{"formula": "Ru₇Rh₂Ni", "sg": "P3m1, #156", "xc": "MACE-MPA-0 (machine-learned potential)", "formation energy per atom [eV/atom]": 0.03}
{"formula": "La2AlTe", "sg": "R-3m", "xc": "DFT-PBEsol", "atomic volume [Å³ per atom]": 32.0}
{"formula": "Y₃NbO₇", "sg": "Cmcm, #63", "case": "+0.8% biaxial strain in the (001) plane", "xc": "hybrid DFT (HSE06)", "cell length a [Å]": 10.59, "cell length b [Å]": 7.357, "c [Å]": 7.412, "density [g/cc]": 5.423, "mean NN distance [Å]": 2.084, "shortest bond length from Nb to its first coordination sphere [Å]": 1.939}
{"formula": "K₃CuS₂", "sg": "I4₁/amd, #141", "xc": "DFT-PBEsol", "formation energy per atom [eV/atom]": -0.90}